First-principles data

LaPd$_{2}$Sb$_{2}$ (102) surface in P4/nmm by r2SCAN => γ$_{surf}$ 0.86 J/m^2
YPd$_{2}$ (331) surface in Fd-3m by r2SCAN => γ$_{surf}$ 1.38 J/m^2
Ga$_{15}$Al$_{16}$Si$_{2}$As$_{31}$ (11-20) surface in R3m by r2SCAN => γ$_{surf}$ 0.94 J/m^2
Nd$_{2}$Ti$_{3}$O$_{9}$ (111) surface in Cm by r2SCAN => γ$_{surf}$ 1.21 J/m^2